{"formula": "gaseous TiCpMe2", "case": "name: (cyclopentadienyl)dimethyltitanium", "xc": "binary-encounter-Bethe (BEB) theory on Hartree-Fock orbitals with an ωB97M-V threshold", "remark": "not checked against measurements", "total electron-impact ionization cross section at 8 eV [Å²]": 0.0694, "total electron-impact ionization cross section at 10 eV [Å²]": 0.404, "total electron-impact ionization cross section at 12 eV [Å²]": 1.63, "total electron-impact ionization cross section at 15 eV [Å²]": 3.63, "total electron-impact ionization cross section at 20 eV [Å²]": 8.11}
{"formula": "gaseous La(iPr-fmd)2", "case": "name: bis(N,N'-diisopropylformamidinato)lanthanum", "xc": "binary-encounter-Bethe (BEB) theory on G0W0 levels//ωB97X-D3(BJ)", "remark": "not checked against measurements", "total electron-impact ionization cross section at 8 eV [Å²]": 3.05, "total electron-impact ionization cross section at 10 eV [Å²]": 4.79, "total electron-impact ionization cross section at 12 eV [Å²]": 6.94, "total electron-impact ionization cross section at 15 eV [Å²]": 12.7, "total electron-impact ionization cross section at 20 eV [Å²]": 24.4, "total electron-impact ionization cross section at 30 eV [Å²]": 41.1}